Calculated properties

Formula & Symmetry & System & lab value & Method & Remark & Result \\
\hline
Ba$_2$FeNbO$_6$ & P4/mmm & - & - & r2SCAN & not the ground state & DOS within ~0.4 eV of E$_F$ 0.138 states/eV per atom; spin polarization near E$_F$ -52.09 %; largest local magnetic moment (spin contribution) 3.928 μB \\
(110) zincblende BePo surface & - & film 12.3 angstroms in thickness & - & r2SCAN & - & CBM depth below vacuum 3.19 eV \\
4Hc-TaSe2 & P63mc & Ag substituting for Ta (site 1 of 2), 1 in 12 & - & HSE06+D3(BJ) & - & substitution energy E$_{sub}$ 4.17 eV \\
Cd2Hg2Mg5ZnSe10 & Pm & - & - & PET-OMAD-S (machine-learned potential) & - & isotropic shear modulus μ (Hill approximation) 13.82 GPa; aggregate Young's modulus Y (VRH) 37.85 GPa; highest Γ-point phonon frequency of the simulation cell 305.8 1/cm; energy relative to the composition-weighted average of CdHgZn$_3$Se$_5$ and CdHgMg$_3$Se$_5$ in their R3m forms 3.443 meV per atom; isotropic Poisson ratio (VRH) 0.370; polycrystalline longitudinal sound velocity 3.660 km/s \\
NbMo$_3$S$_4$Se$_4$ & P-6m2 & substitutional arsenic impurity at the selenium site (next to 3 Nb), 1 in every 16 substituted & - & HSEsol & - & DOS within ~0.4 eV of E$_F$ 0.167 states/eV per atom \\
(100) VMnGa surface & I4mm & film 11.8 angstroms in thickness & - & PBEsol & doubtful & DOS within ~0.2 eV of E$_F$ 0.754 states/eV per atom; spin polarization near E$_F$ 13.54 %; largest local magnetic moment (spin contribution) 2.876 μB \\
SnGeS2Se2 & P1 & - & - & HSE06+D3 & doubtful & direction-averaged hole mass m$_h$ (harmonic mean) 0.558 m0 \\
ordered Sc$_{0.6}$Ga$_{0.4}$N & - & (001) slab, around 8 Å thick, {110} surface in the parent cubic setting, substitutional As on the outermost N sites & - & r2SCAN & - & work function 4.58 eV \\
TaNb$_2$Ge$_2$ & P4/mbm & - & - & r2SCAN+SOC & - & DOS within ~0.4 eV of E$_F$ 0.503 states/eV per atom \\
MgCd$_6$Se$_6$Te & R3m & neutral tellurium interstitial, 42-atom cell, chemical potentials of the pure elements & - & HSE06 & doubtful: it includes the strain energy of another functional's geometry & ΔE$_f$ 2.02 eV \\
K2PbO2 & P-1 & N substituting for O (site 1 of 4), 1 in 16 & - & r2SCAN & - & substitution energy E$_{sub}$ 4.94 eV \\
Fe$_2$Au$_4$Pd$_3$ & C2/m & - & - & HSE03 & - & net spin moment 0.83 μB/atom \\
InAlN2 & Pm & C substituting for N (site 3 of 8), 1 in 16 & Al0.5In0.5N (alloy, wurtzite, P63mc): optical gap = 2.56 eV (film, sputtered on sapphire, degenerate n-type 10^20-10^21 cm-3, Burstein-Moss shifted) & DD-PBE0 & doubtful & computed largest gap near E$_F$ 1.082 eV \\
(010) Ga$_3$NPSb surface & Cm & film 7.5 angstroms in thickness & - & r2SCAN & - & ⟨d$_{NN}$⟩ 2.103 Å; z$_{max}$ − z$_{min}$ of the slab's atomic positions 6.806 Å; min. internuclear distance 1.858 Å \\
ordered K$_{0.25}$Na$_{0.75}$CuS & C2/m & - & - & r2SCAN & - & heat of formation -0.81 eV/atom \\
L12 Fe3Pt & Pm-3m & Sn substituting for Pt, 1 in 8 & - & PBEsol & doubtful & net spin magnetization integrated over the cell 61.95 μB \\
PtZnIn & F-43m & (110) surface, 8.7 Å film & - & TM & doubtful: the k-mesh, or the interpolation on it, may be too coarse & DOS within ~0.2 eV of E$_F$ 0.459 states/eV per atom \\
YCuS$_2$ & P2$_1$/c & substitutional barium impurity at the yttrium site, 1 in every 8 substituted & - & optPBE-vdW & - & computed largest gap near E$_F$ 1.358 eV; computed highest occupied to lowest unoccupied eigenvalue gap 0.000 eV \\
(100) Ti$_2$RuNiGe$_2$ surface & Pmn2$_1$ & film 11.4 angstroms in thickness & - & r2SCAN & - & surface energy γ 2.19 J/m² \\
majindeite (Mg$_2$Mo$_3$O$_8$) & - & substitutional iron impurity at the magnesium site (4-fold site), 1 in every 4 substituted & - & AM05 & doubtful: this method may have relaxed the cell to another structure than the given one & largest local magnetic moment (spin contribution) 3.567 μB \\
LaScSe2 & - & (11-20) film, about 12 Å thick (on the ordered crystal's own axes), with Lu for the outermost La & - & r2SCAN & - & work function 2.98 eV \\
(100) ordered InAs$_{0.2}$Sb$_{0.8}$ surface & I-4 & film 15.2 angstroms in thickness & - & WC & - & CBM depth below vacuum 3.59 eV \\
(010) MgCd$_2$Te$_3$ surface & Cc & film 6.9 angstroms in thickness & - & r2SCAN+SOC & doubtful: it includes the strain energy of another functional's geometry & surface energy γ 0.34 J/m² \\
Rh$_2$Co & - & (0001) slab, around 13 Å thick, {111} surface in the parent cubic setting, substitutional Ir on the outermost Rh sites & - & r2SCAN & - & net spin moment 0.73 μB/atom \\